Calculated properties

When Ba$_{2}$TiIrO$_{6}$ (Fm-3m) is calculated with r2SCAN, the imaginary part of the dielectric constant due to interband transitions at 0.5 eV is 1.0, the imaginary part of the dielectric constant due to interband transitions at 0.75 eV is 0.22, the imaginary part of the dielectric constant due to interband transitions at 1 eV is 0.07, the imaginary part of the dielectric constant due to interband transitions at 1.25 eV is 0.02, the imaginary part of the dielectric constant due to interband transitions at 1.5 eV is 0.01 and the imaginary part of the dielectric constant due to interband transitions at 2 eV is 0.18. We ran HSE06 on NaMnPuCl$_{6}$ (P-31c) and found that its maximum magnitude of the atomic-sphere moment μ(Pu) is 4.71 μ_B and its maximum magnitude of the atomic-sphere moment μ(Mn) is 4.50 μ_B. We ran r²SCAN+rVV10 on Rb$_{3}$Nb$_{6}$SBr$_{17}$ (C2/c) and found that its mean Rb Bader volume is 29.0 Å^3, its mean Nb Bader volume is 14.0 Å^3, its mean S Bader volume is 15.5 Å^3 and its mean Br Bader volume is 33.3 Å^3. We ran r2SCAN on Ba3PtAg (Cmmm) and found that its calculated electronic band gap is 0.0 eV. When Na₄PbCe₃S₈ (R-3m) is calculated with r2SCAN, the calculated fundamental gap including spin–orbit effects is 0.00 eV. When Ca$_{4}$Mg[B$_{4}$O$_{6}$(OH)$_{6}$](CO$_{3}$)$_{2}$ (C2/m) is calculated with r²SCAN+rVV10, the mean Ca Bader volume is 11.9 Å^3, the mean Mg Bader volume is 4.5 Å^3, the mean H Bader volume is 2.3 Å^3, the mean B Bader volume is 1.1 Å^3, the mean C Bader volume is 2.9 Å^3 and the mean O Bader volume is 13.6 Å^3. When Zn4NiSe5 (P1) is calculated with r2SCAN, the Zn 3d PDOS per atom integrated over occupied states is 10, the occupied Zn 3d band center relative to the valence band maximum is -6.89 eV, the Ni 3d PDOS per atom integrated over occupied states is 8.5, the occupied Ni 3d band center relative to the valence band maximum is -2.81 eV, the Se 4p PDOS per atom integrated over occupied states is 5.1 and the occupied Se 4p band center relative to the valence band maximum is -3.03 eV. When G-phase Hf$_{6}$Co$_{7}$Al$_{16}$ is calculated with r2SCAN, the calculated electronic band gap is 0.0 eV. We ran r2SCAN on EuSc(BO₃)₂ (R-3) and found that its Eu 5d PDOS per atom integrated over occupied states is 1.0, its occupied Eu 5d band center relative to the valence band maximum is -3.42 eV, its Eu 4f PDOS per atom integrated over occupied states is 6.2, its occupied Eu 4f band center relative to the valence band maximum is -1.09 eV, its Sc 3d PDOS per atom integrated over occupied states is 1.1 and its occupied Sc 3d band center relative to the valence band maximum is -3.36 eV. We ran r2SCAN on Hf3CSb (Cmcm) and found that its formation enthalpy is -0.8 eV per atom. We ran r²SCAN+U on ZnNi$_{2}$AsO$_{6}$ (P1) and found that its magnitude of C$_{Q}$(As) is 26.5 MHz and its highest-frequency As NQR line is 13.6 MHz. We ran r²SCAN+rVV10 on UBr₃F (C2/m) and found that its calculated electronic band gap is 1.1 eV. When C13H10BrNO2 (P-1) is calculated with r²SCAN+rVV10, the hull distance is 267 meV atom⁻¹, the cohesion energy is 5.15 eV per atom and the ρ$_{calc}$ is 1.75 g cm⁻³. When SrAu6Al (P4/mmm) is calculated with r2SCAN, the R at λ = 450 nm is 49 %, the R at λ = 550 nm is 72 %, the R at λ = 633 nm is 76 % and the R at λ = 650 nm is 77 %. We ran r2SCAN on bismuth trifluoride (P-3c1) and found that its m$_{e}$* in the ab plane is 1.8 m0 and its m$_{e}$*[001] is 5.4 m0. We ran r2SCAN on WMo$_{2}$MnB$_{4}$ (Amm2) and found that its d ln M/d ln V is 1.85 and its modulus of hydrostatic compression is 291 GPa. We ran r2SCAN on MgMn$_{2}$Ni$_{9}$ (P4/mmm) and found that its atomic volume is 11 Å^3/atom. We ran r²SCAN+U on NaPuSnCl$_{6}$ (P-31c) and found that its magnetic moment on the plutonium atom is 4.72 μ_B. We ran r²SCAN+U on Co$_{2}$Ti$_{3}$Nb(PO$_{4}$)$_{6}$ (R3) and found that its C$_{15}$ is 0.4 GPa. We ran r2SCAN on MoFeP (Pnma) and found that its net magnetic moment μ is 0.0 μB per atom. We ran r²SCAN+U on SrCrSi$_{4}$O$_{10}$ (P4/ncc) and found that its conduction-band effective mass is 0.67 m0. We ran r²SCAN+U on Ni3Mn2Nb(PO4)6 (P1) and found that its shear modulus G is 43.2 GPa, its Young's modulus is 114 GPa, its negative ratio of transverse to axial strain is 0.32, its ρ$_{calc}$ is 3.63 g cm⁻³, its modulus of hydrostatic compression is 106 GPa and its universal elastic anisotropy (A$_{U}$) is 0.56. When RbKOsCl$_{6}$ (P312) is calculated with r²SCAN+rVV10, the n-type DOS effective mass is 11 m0, the effective density of states at the conduction band edge at room temperature is 9.3e+20 cm⁻³, the CB1–CB2 separation within the CBM spin channel is 0.00 eV, the m$_{h}$ is 27 m0, the hole density-of-states effective mass is 13 m0 and the hole effective density of states (Nv) at room temperature is 1.1e+21 cm⁻³. We ran r2SCAN on SrCa2Pt7B2 (R-3m) and found that its atomic volume is 17 Å^3/atom.